amorphous Si2N2O, reaction Si-N + HCl → Si-Cl + H-N of one molecule with one Si-N bond, at one 1.76 Å bond picked as typical, with the attacked Si bonded to 1 O and 3 N, and the leaving N to 3 Si at angles of 134° and 139° to the bond, at the transition state
functional: r2SCAN+rVV10
remark: a learned potential made the glass
net charge on the attacked Si by Bader partitioning: 3.07 e
leaving N Bader charge: -2.12 e
Bader effective charge of the Cl atom originating from the molecule: -0.56 e
AIM charge on the hydrogen atom being transferred: 0.42 e

amorphous phase of HfSiO4, reaction Si-O + HBr → Si-Br + H-O of one molecule with one Si-O bond, at one 1.6 Å bond picked for a low transition state and for a low product, with the attacked Si bonded to 4 O, and the leaving O to 2 Si at an angle of 130° to the bond, at the transition state
functional: r2SCAN+rVV10
remark: a learned potential made the glass; other bonds change too; the highest of 2 saddles; the attacked bond doesn't fully break; a higher saddle may lie on the way
net charge on the attacked Si by Bader partitioning: 3.24 e
leaving O Bader charge: -1.60 e
Bader effective charge of the Br atom originating from the molecule: -0.29 e
AIM charge on the hydrogen atom being transferred: 0.30 e

a-SiC:H (42 at.% H, Si40C44H60), reaction Si-Si + CH3OH → Si-OCH3 + H-Si of one molecule with one Si-Si bond, activated complex, typical 2.47 Å Si–Si bond, attacked Si bonded to 3 C and 1 Si, the Si that leaves bonded to 3 C and 1 Si at 101°, 110° and 119° to the bond
functional: r2SCAN+rVV10
remark: the glass is a bond-switching model
net charge on the attacked Si by Bader partitioning: 2.54 e
leaving Si Bader charge: 1.68 e
Bader effective charge of the O atom originating from the molecule: -1.26 e
AIM charge on the hydrogen atom being transferred: 0.47 e

amorphous phase of Si4O5N2, reaction Si-O + H2 → Si-H + H-O of one molecule with one Si-O bond, pristine network, a typical 1.63 Å bond with the attacked Si bound to 2 O and 2 N and the departing O bound to 2 Si at 152° to the bond
functional: r2SCAN+rVV10
remark: a learned potential made the glass
net charge on the attacked Si by Bader partitioning: 3.18 e
leaving O Bader charge: -1.65 e

methyl-terminated OSG (SiCOH) with Me/Si ≈ 0.33 (Si30C10O55H30 cell), reaction Si-O + CH3OH → Si-OCH3 + H-O of one molecule with one Si-O bond, in the reaction product, for a 1.64 Å bond chosen as representative, where the Si under attack was bound to 3 O and 1 C and the departing O to 2 Si at 132° to the bond
functional: r2SCAN+rVV10
remark: the glass is a bond-switching model
net charge on the attacked Si by Bader partitioning: 3.14 e
leaving O Bader charge: -1.50 e
Bader effective charge of the O atom originating from the molecule: -1.39 e
AIM charge on the hydrogen atom being transferred: 0.68 e

non-crystalline SiOₓ of composition x = 1.75 (Si40O70 cell), reaction Si-O + HCl → Si-Cl + H-O of one molecule with one Si-O bond, one typical site, d(Si–O) = 1.63 Å, ∠Si–O–Si = 137°, attacked Si coordination 4 O, leaving O coordination 2 Si, molecule not yet present
functional: r2SCAN+rVV10
remark: the glass is a bond-switching model
net charge on the attacked Si by Bader partitioning: 3.26 e
leaving O Bader charge: -1.63 e

non-crystalline SiOₓ of composition x = 1.5 (Si44O66 cell), reaction Si-O + NH3 → Si-NH2 + H-O of one molecule with one Si-O bond, after reaction at a typical 1.63 Å bond between the Si under attack (4 O neighbors) and the leaving O (2 Si neighbors, bond angle 156°)
functional: r2SCAN+rVV10
remark: the glass is a bond-switching model
net charge on the attacked Si by Bader partitioning: 3.23 e
leaving O Bader charge: -1.50 e
Bader effective charge of the N atom originating from the molecule: -1.65 e
AIM charge on the hydrogen atom being transferred: 0.65 e

non-crystalline SiO2 of normal mass density from a bond-switching simulation, reaction Si-O + HCl → Si-Cl + H-O of one molecule with one Si-O bond, at the top of the reaction barrier for one typical 1.62 Å bond, first shell of attacked Si: 4 O, of departing O: 2 Si, starting angle at O 127°
functional: r2SCAN+rVV10
remark: the glass is a bond-switching model; the highest of 2 saddles
net charge on the attacked Si by Bader partitioning: 3.19 e
leaving O Bader charge: -1.49 e
Bader effective charge of the Cl atom originating from the molecule: -0.75 e
AIM charge on the hydrogen atom being transferred: 0.67 e

Si52N56H16 model of Si-rich a-SiN:H with 13% hydrogen content, reaction Si-H + HCl → Si-Cl + H2 of one molecule with one Si-H bond, at one 1.48 Å bond picked for a low transition state, with the attacked Si bonded to 1 H and 3 N, and the leaving H to 1 Si, before the molecule comes
functional: r2SCAN+rVV10
remark: the glass is a bond-switching model
net charge on the attacked Si by Bader partitioning: 2.98 e
leaving H Bader charge: -0.67 e

amorphous phase of Na2Si2O5, reaction Si-O + HF → Si-F + H-O of one molecule with one Si-O bond, at the top of the reaction barrier for one typical 1.64 Å bond, first shell of attacked Si: 4 O, of departing O: 2 Si, starting angle at O 130°
functional: r2SCAN+rVV10
remark: a learned potential made the glass; other bonds change too; the highest of 2 saddles
net charge on the attacked Si by Bader partitioning: 3.23 e
leaving O Bader charge: -1.54 e
Bader effective charge of the F atom originating from the molecule: -0.86 e
AIM charge on the hydrogen atom being transferred: 0.68 e

amorphous SiOCN with 11 at.% H (Si40O40N18C10H14 model), reaction Si-O + HBr → Si-Br + H-O of one molecule with one Si-O bond, transition state for one 1.63 Å Si–O bond chosen for a low TS energy, attacked Si bonded to 4 O, leaving O bonded to 2 Si with a bond angle of 144°
functional: r2SCAN+rVV10
remark: the glass is a bond-switching model
net charge on the attacked Si by Bader partitioning: 3.20 e
leaving O Bader charge: -1.53 e
Bader effective charge of the Br atom originating from the molecule: -0.67 e
AIM charge on the hydrogen atom being transferred: 0.62 e

amorphous phase of ZrSiO4, reaction Si-O + H2 → Si-H + H-O of one molecule with one Si-O bond, single bond site chosen for a low-lying transition state (Si–O, 1.59 Å), Si attacked with 4 O bonded, O leaving with 1 Si and 1 Zr bonded at 126° to the bond, in the final (product) state
functional: r2SCAN+rVV10
remark: a learned potential made the glass; other bonds change too; the attacked bond doesn't fully break
net charge on the attacked Si by Bader partitioning: 3.19 e
leaving O Bader charge: -1.46 e
net Bader charge on the reacting molecule's attacking H: -0.64 e
AIM charge on the hydrogen atom being transferred: 0.68 e

H12Si108 model of a-Si:H with 10% H, reaction Si-H + H2S → Si-SH + H2 of one molecule with one Si-H bond, at one 1.49 Å bond picked as typical, with the attacked Si bonded to 2 H and 2 Si, and the leaving H to 1 Si, at the transition state
functional: r2SCAN+rVV10
remark: a learned potential made the glass
net charge on the attacked Si by Bader partitioning: 1.43 e
leaving H Bader charge: -0.48 e
Bader effective charge of the S atom originating from the molecule: -0.41 e
AIM charge on the hydrogen atom being transferred: 0.18 e

amorphous phase of MgSiO3, reaction Si-O + H2 → Si-H + H-O of one molecule with one Si-O bond, at one 1.65 Å bond picked for a low transition state, with the attacked Si bonded to 4 O, and the leaving O to 1 Si and 2 Mg at angles of 93° and 113° to the bond, with the molecule beside it, before it reacts
functional: r2SCAN+rVV10
remark: a learned potential made the glass
net charge on the attacked Si by Bader partitioning: 3.22 e
leaving O Bader charge: -1.64 e
net Bader charge on the reacting molecule's attacking H: -0.05 e
AIM charge on the hydrogen atom being transferred: 0.02 e

porous organosilicate glass (SiCOH) with two methyl groups to three Si (modelled as Si27C18O45H54), reaction Si-O + CH3OH → Si-OCH3 + H-O of one molecule with one Si-O bond, at one 1.62 Å bond picked as typical, with the attacked Si bonded to 3 O and 1 C, and the leaving O to 2 Si at an angle of 150° to the bond, before the molecule comes
functional: r2SCAN+rVV10
remark: the glass is a bond-switching model
net charge on the attacked Si by Bader partitioning: 3.16 e
leaving O Bader charge: -1.64 e